According to r2SCAN + SOC + Boltzmann transport with a constant relaxation time, Al1 Ni1 Zr1 (P-62m) (r²SCAN geometry) (remark: the same calculation in r2SCAN missed its lab check on Hall coefficients for a constant mean free path; so anisotropic that a polycrystal's value can lie far from the mean) has a low-field ordinary Hall constant at 295 K for a field applied along the a direction (positive if hole-like) of -2.28 ×10⁻¹⁰ m³/C, an initial slope dρ_H/dB of the ordinary Hall resistivity at 295 K for B ∥ c (negative if electron-like) of 45.8 ×10⁻¹⁰ m³/C and an orientationally averaged weak-field ordinary Hall coefficient at 295 K of 13.8 ×10⁻¹⁰ m³/C.